Calculated properties

With HSE06, we obtain for an O–Mg defect pair (O_P–Mg_Ga) in GaP (charge -1, spin 1/2, about Cs symmetry, nucleus: P with 4 Ga at 2.35 to 2.36 Å, 5.95 Å from the atom with the most spin, mean of 2 alike) (remark: the isotropic part lacks core polarization) a ³¹P A-tensor principal component of least magnitude of 57.7 MHz, an intermediate-magnitude principal value of the ³¹P hyperfine tensor of 59.0 MHz and a ³¹P principal hyperfine coupling constant (largest in magnitude) of 75.2 MHz.
Calculations on B on In's site next to interstitial H in zinc-blende InP (F-43m) (charge 0, spin 1/2, about C3v symmetry, nucleus: P with 4 In at 2.55 to 2.56 Å, 4.02 Å from the atom with the most spin, mean of 3 alike) with HSE06 (remark: this charge is never the stable one; the isotropic part lacks core polarization) yield a ³¹P A-tensor principal component of least magnitude of 27.9 MHz, an intermediate-magnitude principal value of the ³¹P hyperfine tensor of 28.6 MHz and a ³¹P principal hyperfine coupling constant (largest in magnitude) of 52.6 MHz.
With HSE06, we obtain for a P–P defect pair (P_Si–P_Si) in Si2N2O (Cmc21) (charge +1, spin 1/2, about C1 symmetry, nucleus: P with 1 O at 1.50 Å and 3 N at 1.66 Å, part of the defect, 3.44 Å from the atom with the most spin) (remark: this charge is never the stable one; the isotropic part lacks core polarization) a ³¹P A-tensor principal component of least magnitude of 37.6 MHz, an intermediate-magnitude principal value of the ³¹P hyperfine tensor of 38.5 MHz and a ³¹P principal hyperfine coupling constant (largest in magnitude) of 66.9 MHz.